Q: What does rev-vdW-DF2 give for NiAl(100)-Al surface carrying an atomic O adlayer (A = 1.0 nm²) (remark: the surface itself rearranges)?
A: The work function (12.1 per nm²) is 4.74 eV and the mean Bader charge per adsorbate (12.1 per nm²) is -1.70 e.

Task: estimate the r2SCAN+rVV10 result for polar orthorhombic Hf0.5Zr0.5O2 (space group 29) with cation-site Be at 3.12% and compensating O vacancies on 1.56% of the O sublattice ((111) film under -2% biaxial strain, one quasirandom Zr16Hf15BeO63 supercell, lowest of the unconstrained polarization-reversal paths found, 32 f.u. reversed).
Answer: volume per cation site (at the transition state) 32.93 Å³ and theoretical band gap (at the transition state) 4.4 eV

Task: estimate the rev-vdW-DF2 result for splitting of chemisorbed CH3CH2CHC into adsorbed CH3CHCHC and a hydrogen adatom on Al-terminated Ni2Al3(10-11).
Answer: C-H distance in the transition state (breaking bond) 1.54 Å, magnitude of the transition state's imaginary frequency (rigid slab) 1030 cm-1, net Bader charge on the adsorbate in the transition state -2.79 e and zero-point correction to the forward barrier -0.17 eV

Q: What does transition-state theory with Eckart tunneling on PW6B95-D3(BJ)//ωB97X-D3(BJ) give for the bimolecular gas-phase exchange ScCl3 + SiF4 → ScCl2F + SiClF3 (remark: not checked against measurements; part of the path wasn't followed, so the barrier may be higher)?
A: The log10 of the rate constant in cm³ molecule⁻¹ s⁻¹ (100 °C, high-pressure limit) is -15.1, the log10 of the rate constant in cm³ molecule⁻¹ s⁻¹ (200 °C, high-pressure limit) is -14.9, the log10 of the rate constant in cm³ molecule⁻¹ s⁻¹ (300 °C, high-pressure limit) is -14.8 and the log10 of the rate constant in cm³ molecule⁻¹ s⁻¹ (400 °C, high-pressure limit) is -14.6.

Q: What does rev-vdW-DF2 give for SiH3SiH2 adsorbed on Ir(211) precovered with 1.6 hfac per nm² (1.82 nm² cell, hfac: hexafluoroacetylacetonate) (remark: this method missed its lab check on clean surfaces; a bond is so stretched that an adsorbate may be little more than its pieces)?
A: The formation energy (against SiH4(g) and H2(g)) is -2.22 eV.

Task: estimate the PBEsol on HSE06 geometries result for Zn on La's site in hexagonal La2O3 in P-3m1 (charge +1, spin 1, about Cs symmetry, nucleus: La with 7 O at 2.34 to 2.79 Å, 2.79 Å from the atom with the most spin, mean of 2 alike) (remark: a lower, rearranged state exists; the isotropic part lacks core polarization).
Answer: isotropic ¹³⁹La hyperfine coupling a -4.25 MHz and axial ¹³⁹La hyperfine coupling b (A∥ = a + 2b) -0.50 MHz

Q: What does PBEsol on HSE06 geometries give for substitutional Cu on the Zn site next to substitutional N on the O site in ZnO (net charge +3, electron spin 1/2, roughly Cs local symmetry) (remark: may be spin-contaminated)?
A: The net spin on all the Cu atoms is -0.02 electrons, the net spin on all the N atoms is 0.69 electrons, the net spin on all the O atoms is 0.29 electrons and the net spin on all the Zn atoms is 0.04 electrons.

Q: What does RPBE on rescaled rev-vdW-DF2 geometries give for scandium incorporated at one lattice site of the aluminum plane that terminates the (001) surface of theta-phase CuAl2 (remark: the same calculation in rev-vdW-DF2 missed its lab check on pure metals; run without spin, though it may be magnetic)?
A: The substitution energy (Sc taken from solid Sc, Al returned to solid Al) is -0.67 eV and the segregation energy (from the like site 4.7 Å deep, negative if this site is favored) is 0.06 eV.

Task: estimate the DFT-LDA result for polar orthorhombic (Pca21) ZrO2 with Sc on 12.5% of the cation sites and W on 6.25% of the cation sites (stress-free, Zr26Sc4W2O64 SQS supercell, one configuration) (remark: not checked against measurements).
Answer: theoretical band gap (counting any defect levels) 2.3 eV

Task: estimate the r2SCAN meta-GGA result for a vacancy of Al in zinc-blende AlAs in F-43m (net spin 2 μB at charge -1 and 1 μB at charge -2) (remark: the spin is unsure; such values missed their lab check).
Answer: relaxation energy (charge -1, from the geometry of charge -2) 0.17 eV, Huang Rhys factor (charge -1, from the geometry of charge -2) 11, effective phonon energy (charge -1, along the -1/-2 configuration coordinate) 14 meV, relaxation energy (charge -2, from the geometry of charge -1) 0.20 eV, Huang Rhys factor (charge -2, from the geometry of charge -1) 12 and effective phonon energy (charge -2, along the -1/-2 configuration coordinate) 15 meV

Q: What does harmonic transition-state theory on rev-vdW-DF2 give for the reaction AlH3(N(CH3)3)* → AlH2(N(CH3)3)* + H* on Rh(111) precovered with 1.3 hfac per nm² (1.57 nm² cell, hfac: hexafluoroacetylacetonate) (remark: this method missed its lab check on clean surfaces' barriers; it may split as it lands; may be too fast, as any rise to the separated fragments isn't counted)?
A: The log10 of the forward rate constant in s⁻¹ (200 °C) is 12.9, the log10 of the forward rate constant in s⁻¹ (300 °C) is 13.0 and the log10 of the forward rate constant in s⁻¹ (400 °C) is 13.0.

Task: estimate the r2SCAN+rVV10 result for the band of the bend of OH bonded to Ga (the lower in wavenumber of 2 such; one mode per cell) at the reacting site after the step O-H* + O-AlMe2* → (O)2AlMe* + CH4 (earlier: AlMe3 monomer binds at O-H and loses Me as CH4) on amorphous InGaZnO4 surface carrying 6.9 × 10¹⁴ OH/cm² (simulation cell of 1.2 nm²) (remark: not checked against measurements; one small patch, and a learned potential made the glass; noisy force constants; the product may have lower forms).
Answer: infrared intensity (per cell, field normal to the surface) 26 km/mol

Task: estimate the r2SCAN+rVV10 on r2SCAN geometries result for an extra Ir atom in organosilicate glass (SiCOH) with one methyl group to three Si (mean over cells' lowest sites) (remark: not checked against measurements; the glass is a bond-switching model).
Answer: transition level above valence band (+1/0) 2.59 eV and transition level above valence band (0/-1) 3.99 eV

Task: estimate the HSE06 hybrid DFT result for substitutional Mg on the Zr site next to substitutional N on the O site in monoclinic ZrO2 in P21/c, No. 14 (most favourable atomic arrangement for each defect charge) (remark: not checked against measurements).
Answer: change in formation energy at a hydrostatic volume change of -1.5% (charge +1, Fermi level at the valence band top) 49 meV, change in formation energy at a hydrostatic volume change of +1.5% (charge +1, Fermi level at the valence band top) -55 meV, change in formation energy at +2% biaxial strain in the (001) plane (charge +1, Fermi level at the valence band top) -276 meV, change in formation energy at -1% strain under uniaxial stress along [100] (charge +1, Fermi level at the valence band top) 72 meV and change in formation energy at +1% strain under uniaxial stress along [100] (charge +1, Fermi level at the valence band top) -80 meV

Q: What does rev-vdW-DF2 give for the band of the wag of SH2 bonded to Zn (the lower in wavenumber of 2 such; 2 modes per cell) at the reacting site before the step S-H* + SiMe3(NMe2) → S-SiMe3* + HNMe2 on H2S/zb-ZnS(110) (one molecule per top-layer Zn, 1/3 dissociated into SH and H) (simulation cell of 1.2 nm²)?
A: The harmonic wavenumber (intensity-weighted mean) is 521 cm-1.

Q: What does HSE06 hybrid DFT give for substitutional Ce on the Zn site in ordered Mg0.5Zn0.5O in Pmc21, No. 26 (atomically ordered alloy) (remark: not checked against measurements)?
A: The emission width at 300 K (electron capture at charge +2) is 0.72 eV.